When ZnYGaSn [No. 47] is calculated with HSE06 (remark: doubtful: it includes the strain energy of another functional's geometry), the ΔHf is -0.49 eV per atom. We ran MS-B86bl on tetragonal LaNbO4 and found that its ΔHf is -3.10 eV per atom. We ran r2SCAN on GeC [No. 40] and found that its ΔHf is 0.87 eV per atom. We ran PET-OMAD-S (machine-learned potential) on LaPtIn3 [No. 107] (remark: doubtful: it relaxed to a cell whose proportions differ from the given one's by over 8%) and found that its ΔHf is -0.63 eV per atom. When CaCuAl6 [No. 123] is calculated with LAK, the ΔHf is -0.19 eV per atom. When In4SbAs3 [Pm-3m] is calculated with r2SCAN, the ΔHf is -0.10 eV per atom. When Hf3ZrPd2 [P4mm] is calculated with r2SCAN+rVV10, the ΔHf is -0.52 eV per atom. We ran PET-OMat-S (machine-learned potential) on Al3Ni2 [No. 71] and found that its ΔHf is -0.37 eV per atom. Measurements on Al3Ni2 (δ, P-3m1) find a formation enthalpy of -282.6 kJ/mol, or -0.5858 eV/atom.